| Compound | System | Method | Remark | Result |
|---|---|---|---|---|
| bare Ta(110) | surface Ta atom (bonded to H and 10 Ta; level with the adsorbate-free surface's top heavy atom; one of 2 alike) beside reacted SiHCl3 (split into ClSi (on Ta), H (on Ta) and 2 × Cl (on Ta)), coverage 0.81 per nm² | RPBE ΔSCF on r2SCAN+rVV10 geometries | its lab check passed, but had no case like this; other products may be lower | core-level Ta 4f7/2 binding energy (from the Fermi level, calibrated to one measured line) 21.86 eV; core-level Ta 4f7/2 binding-energy shift (relative to the substrate's own line) 0.30 eV |
| clean c-TaN(100) with a distorted structure | surface Ta atom (bonded to 5 N, and to F of the adsorbate; 0.7 Å below the adsorbate-free surface's top heavy atom) beside intact adsorbed CHF3, coverage 0.65 × 10¹⁴ cm⁻² | r2SCAN ΔSCF on r2SCAN+rVV10 geometries | its lab check passed, but had no case like this; the thin slab distorts; the surface is metastable, as it has a lower form; the slab is probably too thin, so it may be 0.4 eV off; its calibration, in a metal, may not carry over | core-level Ta 4f7/2 binding energy (from the Fermi level, calibrated to one measured line) 23.92 eV |